Computed values

Formula & Symmetry & Case & Theory & Remark & Result & expt. \\
\hline
VRuCoNi & Pmmm & - & PET-OMat-S (machine-learned potential) & - & enthalpy of formation -0.17 eV per atom & - \\
SnPt3Te8 & P2/m & - & PBEsol & - & mean atomic volume 25.5 Å3/atom & - \\
Ta2W5 & R-3m & - & HSE06 & without LO-TO splitting & maximum zone-center phonon frequency (no LO-TO splitting) 211 cm^-1 & - \\
HgPb2SnS4 & C2/m & - & PBEsol & - & density 7.502 g cm⁻³; mean nearest-neighbour distance 2.798 Å; cell length a 13.47 Å; unit-cell edge length b 4.040 Å; c 7.081 Å; conventional unit cell angle β 98.10 ° & - \\
1T-PtS2 & P-3m1 & +6.75% shear strain between [11-20] and [0001] & HSE06+D3 & doubtful & direction-averaged hole mass m$_{h}$ (harmonic mean) 0.572 m₀ & - \\
Au2CdZn & P4/mmm & started as Cmmm & PBEsol+D3(BJ) & - & density of states within about 0.2 eV of the Fermi energy 0.228 states/eV per atom & - \\
ordered GaP$_{0.875}$Sb$_{0.125}$ & #121 & +1.6% (001) biaxial strain & r2SCANh & - & calculated electronic band gap 1.84 eV & - \\
rhombohedral BiAlO$_{3}$ & - & -0.5% (11$\bar{2}$0) biaxial strain & PET-MAD-S 1.6 (machine-learned potential) & - & mean atomic volume 11.0 Å3/atom & - \\
SrPbH2O2ClBr & P3m1 & +1.6% uniaxial strain along [11-20] & HSE06 & - & calculated electronic band gap 4.10 eV & - \\
UFeGa$_{5}$ & #123 & +1% uniaxial deformation along [110] & r2SCAN & doubtful & total magnetic moment per atom 0.16 μB/atom & - \\
BaCu$_{3}$O$_{4}$ & #65 & +0.75% uniaxial deformation along [001] & r2SCAN & doubtful & total magnetic moment per atom 0.12 μB/atom & - \\
Cr$_{5}$B$_{3}$ & #140 & +1.5% (001) biaxial strain & r2SCAN+rVV10 & - & density of states within about 0.4 eV of the Fermi energy 0.777 states/eV per atom & - \\
Ba$_{3}$Fe$_{2}$PbO$_{9}$ & #164 & - & HLE17 & not the ground state & density of states within about 0.4 eV of the Fermi energy 0.299 states/eV per atom; spin polarization near the Fermi level -5.25 %; max. atomic spin moment m$_{s}$ 3.500 μ_B & - \\
Mg2BeCd3Te6 & P3m1 & - & GLLB-SC & - & direction-averaged hole mass m$_{h}$ (harmonic mean) 0.351 m₀ & - \\
6H-ZnS & P63mc & +1% biaxial strain in the (10-10) plane & PBEsol & - & calculated electronic band gap 2.00 eV & unstrained ZnS (6H, P63mc): band gap = 3.84 eV \\
CuAlW$_{2}$O$_{8}$ & #164 & - & HSE06 & - & density 6.103 g cm⁻³; mean nearest-neighbour distance 1.828 Å; cell length a 5.587 Å; c 5.900 Å; ⟨d⟩ from the Cu site to its 20 NNs 3.024 Å & - \\
AgCu$_{2}$In$_{5}$ & #8 & - & HSE06 & - & calculated electronic band gap 0.00 eV & - \\
BaAgPS4 & I-4 & - & PBEsol & doubtful: it relaxed to a cell whose proportions differ from the given one's by over 8% & mean atomic volume 27.8 Å3/atom & - \\
C$_{26}$H$_{8}$Br$_{2}$F$_{14}$N$_{2}$O$_{4}$ & #2 & at 0.5 gigapascals & rVV10 & doubtful & electron effective mass m* 2.02 m₀ & - \\
Y6In2CN & P4/mmm & - & LDA & doubtful: it includes the strain energy of another functional's geometry & enthalpy of formation -0.91 eV per atom & - \\
FeCo$_{2}$Ni$_{2}$Pt & #38 & 50% unlike-species pairs, Amm2 ordering & PET-OMat-S (machine-learned potential) & - & mean atomic volume 11.8 Å3/atom & - \\
IrNi3Cu4 & Cmm2 & - & PBEsol & - & B$_{0}$ 213 GPa & - \\
Ba$_{2}$SiSSe$_{3}$ & #11 & - & PBEsol & - & electron effective mass m* 0.74 m₀ & - \\
Nb$_{5}$Sb & #65 & - & HSE06 & without LO-TO splitting & maximum zone-center phonon frequency (no LO-TO splitting) 256 cm^-1 & - \\
Hf$_{5}$Sb$_{4}$ & #87 & - & PET-OMAD-S (machine-learned potential) & - & enthalpy of formation -0.49 eV per atom & - \\
Ba2IrZnO6 & Fm-3m & - & PBEsol & - & density of states within about 0.2 eV of the Fermi energy 0.393 states/eV per atom; spin polarization near the Fermi level 35.98 %; max. atomic spin moment m$_{s}$ 1.286 μ_B & - \\
IrPd$_{5}$Si$_{3}$ & #119 & - & LDA & - & mean atomic volume 14.7 Å3/atom & - \\
MoIrCo & #11 & - & MACE-MPA-0 (machine-learned potential) & without LO-TO splitting & maximum zone-center phonon frequency (no LO-TO splitting) 209 cm^-1 & - \\
RbYbSe2 & P63/mmc & - & PET-OMat-S (machine-learned potential) & - & elastic constant C$_{44}$ 20.14 GPa; VRH Poisson's ratio 0.247; longitudinal sound velocity v$_{l}$ (polycrystalline) 3.385 km/s; isotropic aggregate V$_{S}$ 1.962 km/s; Debye temperature (elastic) 208.2 K & - \\
niobium monosulfide (NbS) & #187 & +2.25% (0001) biaxial strain & LDA & - & density of states within about 0.2 eV of the Fermi energy 0.615 states/eV per atom; Fermi velocity averaged over the Fermi surface 5.575 10⁵ m/s; E$_{strained}$ − E$_{unstrained}$ 14.56 meV/atom; average in-plane stress (σ$_{xx}$ + σ$_{yy}$)/2 (tensile > 0) 7.068 GPa & - \\
C$_{4}$H$_{8}$N$_{3}$O$_{4}$As & #1 & fixed C$_{4}$H$_{8}$N$_{3}$O$_{4}$P cell & PBEsol+D3(BJ) & doubtful & electron effective mass m* 5.30 m₀ & - \\
BiVCl$_{6}$ & #148 & +2% uniaxial deformation along [0001] & PBEsol & - & total magnetic moment per atom 0.25 μB/atom & - \\